At the r2SCAN+rVV10, with independent particles level, the titanium niobium carbide TiNb2C3 (#12) (gap: HSE06) shows a layer thickness d (OD = 3, λ = 193 nm) of 42 nm, a Re(ñ) of the film at 193 nm of 2.10 and an imaginary refractive index k of the film at 193 nm of 2.48.
According to r2SCAN, with independent particles, Sc4SiTe3 (#13) (gap: HSE06) has a layer thickness d (OD = 3, λ = 193 nm) of 59 nm, a Re(ñ) of the film at 193 nm of 1.85 and an imaginary refractive index k of the film at 193 nm of 1.82.
According to r2SCAN+rVV10, with independent particles, Sc3Te2Se2 (#12) (gap: HSE06) has a layer thickness d (OD = 3, λ = 193 nm) of 71 nm, a Re(ñ) of the film at 193 nm of 1.87 and an imaginary refractive index k of the film at 193 nm of 1.50.
According to r2SCAN, with independent particles, the scandium gallium oxide Sc3GaO (#221) (gap: HSE06) has a layer thickness d (OD = 3, λ = 193 nm) of 53 nm, a Re(ñ) of the film at 193 nm of 0.94 and an imaginary refractive index k of the film at 193 nm of 2.12.
At the r2SCAN, with independent particles level, Sr3Pt3Zn (Cmcm) (gap: HSE06) shows a layer thickness d (OD = 3, λ = 193 nm) of 84 nm, a Re(ñ) of the film at 193 nm of 1.17 and an imaginary refractive index k of the film at 193 nm of 1.32.
According to r2SCAN with the gap of HSE06, with independent particles, pyrochlore gadolinium titanate (gap: HSE06) has a layer thickness d (OD = 3, λ = 193 nm) of 123 nm, a Re(ñ) of the film at 193 nm of 2.05 and an imaginary refractive index k of the film at 193 nm of 0.85.
According to r2SCAN+rVV10, with independent particles, niobium ditelluride (#187) (gap: HSE06) has a layer thickness d (OD = 3, λ = 193 nm) of 65 nm, a Re(ñ) of the film at 193 nm of 1.30 and an imaginary refractive index k of the film at 193 nm of 1.71.
According to r2SCAN, with independent particles, C49 hafnium digermanide (gap: HSE06) has a layer thickness d (OD = 3, λ = 193 nm) of 37 nm, a Re(ñ) of the film at 193 nm of 1.50 and an imaginary refractive index k of the film at 193 nm of 2.90.
According to r2SCAN+rVV10, with independent particles, Sc2SbTe (#194) (gap: HSE06) has a layer thickness d (OD = 3, λ = 193 nm) of 53 nm, a Re(ñ) of the film at 193 nm of 1.77 and an imaginary refractive index k of the film at 193 nm of 2.04.
At the r2SCAN, with independent particles level, rock-salt scandium bismuthide (gap: HSE06) shows a layer thickness d (OD = 3, λ = 193 nm) of 57 nm, a Re(ñ) of the film at 193 nm of 1.31 and an imaginary refractive index k of the film at 193 nm of 1.95.
According to r2SCAN with the gap of HSE06, with independent particles, ordered ZnSnSb1.5As0.5 (#5) (gap: HSE06) has a layer thickness d (OD = 3, λ = 193 nm) of 47 nm, a Re(ñ) of the film at 193 nm of 1.08 and an imaginary refractive index k of the film at 193 nm of 2.37.
At the r2SCAN+U with the gap of HSE06, with independent particles level, CuV2O6 (P-1) (gap: HSE06) shows a layer thickness d (OD = 3, λ = 193 nm) of 89 nm, a Re(ñ) of the film at 193 nm of 2.31 and an imaginary refractive index k of the film at 193 nm of 1.17.
At the PBEsol, with independent particles level, cubic CaAuBi (gap: HSE06) shows a layer thickness d (OD = 3, λ = 193 nm) of 56 nm, a Re(ñ) of the film at 193 nm of 0.98 and an imaginary refractive index k of the film at 193 nm of 2.00.
At the r2SCAN, with independent particles level, HfSiAs (#129) (gap: HSE06) shows a layer thickness d (OD = 3, λ = 193 nm) of 36 nm, a Re(ñ) of the film at 193 nm of 1.70 and an imaginary refractive index k of the film at 193 nm of 2.94.